Calculated properties

| Crystal | Space group | Method | Result |
|---|---|---|---|
| Sr₃V₂O₆ | P1̄, #2 | r2SCAN+U | vanadium 3d occupation number per atom 3.2; normalized first moment of the occupied V 3d projected density of states about the VBM -2.74 eV; oxygen 2p occupation number per atom 5.2; normalized first moment of the occupied O 2p projected density of states about the VBM -4.03 eV |
| Mg2TeSe | R-3m | DFT-r2SCAN | tellurium 5s occupation number per atom 1.9; normalized first moment of the occupied Te 5s projected density of states about the VBM -10.80 eV; tellurium 5p occupation number per atom 5.4; normalized first moment of the occupied Te 5p projected density of states about the VBM -2.31 eV; selenium 4p occupation number per atom 5.4; normalized first moment of the occupied Se 4p projected density of states about the VBM -3.03 eV |
| Li₄CrSbO₆ | C2, #5 | r2SCAN+U | chromium 3d occupation number per atom 4.1; normalized first moment of the occupied Cr 3d projected density of states about the VBM -1.90 eV; antimony 5s occupation number per atom 0.7; normalized first moment of the occupied Sb 5s projected density of states about the VBM -8.30 eV; antimony 5p occupation number per atom 1.1; normalized first moment of the occupied Sb 5p projected density of states about the VBM -5.27 eV |
| Sc₆GaP₂Se₃ | C2/m, #12 | DFT-r2SCAN | phosphorus 3p occupation number per atom 4.1; occupied P 3p band center relative to the Fermi level -3.43 eV; selenium 4p occupation number per atom 4.8; occupied Se 4p band center relative to the Fermi level -4.57 eV |
| AuGeSb2 | I-42d | r2SCAN+rVV10 | gold 5d occupation number per atom 9.6; occupied Au 5d band center relative to the Fermi level -4.77 eV; germanium 4s occupation number per atom 1.5; occupied Ge 4s band center relative to the Fermi level -9.04 eV; germanium 4p occupation number per atom 2.6; occupied Ge 4p band center relative to the Fermi level -3.84 eV |
| C14H18F2N6O6 | P-1 | r2SCAN+rVV10 | nitrogen 2p occupation number per atom 3.9; normalized first moment of the occupied N 2p projected density of states about the VBM -5.08 eV; fluorine 2p occupation number per atom 5.3; normalized first moment of the occupied F 2p projected density of states about the VBM -6.19 eV |
| La2PdAg | Amm2 | DFT-r2SCAN | silver 4d occupation number per atom 9.7; occupied Ag 4d band center relative to the Fermi level -5.48 eV |
| Ti₃RhAl₂N | Fd3̄m, #227 | DFT-r2SCAN | titanium 3d occupation number per atom 2.8; occupied Ti 3d band center relative to the Fermi level -1.95 eV; rhodium 4d occupation number per atom 8.4; occupied Rh 4d band center relative to the Fermi level -3.24 eV; aluminum 3p occupation number per atom 2.4; occupied Al 3p band center relative to the Fermi level -3.13 eV |
| Ti₂CoIrSb₂ | Pm, #6 | DFT-r2SCAN | antimony 5s occupation number per atom 1.5; normalized first moment of the occupied Sb 5s projected density of states about the VBM -10.17 eV; antimony 5p occupation number per atom 3.7; normalized first moment of the occupied Sb 5p projected density of states about the VBM -3.69 eV |
| Y₂PdGa | P4/mmm, #123 | DFT-r2SCAN | gallium 4p occupation number per atom 2.3; occupied Ga 4p band center relative to the Fermi level -2.02 eV |
| IrGeAs | P2₁/c, #14 | DFT-r2SCAN | arsenic 4s occupation number per atom 1.6; occupied As 4s band center relative to the Fermi level -11.37 eV; arsenic 4p occupation number per atom 3.4; occupied As 4p band center relative to the Fermi level -3.94 eV |
| Y₂Rh₃Ge₅ | Ibam, #72 | DFT-r2SCAN | germanium 4p occupation number per atom 2.7; occupied Ge 4p band center relative to the Fermi level -3.69 eV |
| Sc₄MnRu₅ | P4/mmm, #123 | DFT-r2SCAN | scandium 3d occupation number per atom 1.8; occupied Sc 3d band center relative to the Fermi level -1.90 eV; manganese 3d occupation number per atom 5.5; occupied Mn 3d band center relative to the Fermi level -2.87 eV; ruthenium 4d occupation number per atom 7.5; occupied Ru 4d band center relative to the Fermi level -1.90 eV |
| C₁₂H₈N₄O₉ | P1̄, #2 | r2SCAN+rVV10 | carbon 2p occupation number per atom 2.5; normalized first moment of the occupied C 2p projected density of states about the VBM -5.26 eV; hydrogen 1s occupation number per atom 0.6; normalized first moment of the occupied H 1s projected density of states about the VBM -6.49 eV; oxygen 2p occupation number per atom 4.5; normalized first moment of the occupied O 2p projected density of states about the VBM -3.46 eV |
| Ba(NO₂)₂·H₂O | P6₅, #170 | DFT-r2SCAN | oxygen 2p occupation number per atom 4.6; normalized first moment of the occupied O 2p projected density of states about the VBM -3.90 eV |
| Ta2CuAu | Pmm2 | DFT-r2SCAN | tantalum 5d occupation number per atom 4.1; occupied Ta 5d band center relative to the Fermi level -2.47 eV; copper 3d occupation number per atom 9.7; occupied Cu 3d band center relative to the Fermi level -3.41 eV; gold 5d occupation number per atom 9.5; occupied Au 5d band center relative to the Fermi level -5.69 eV |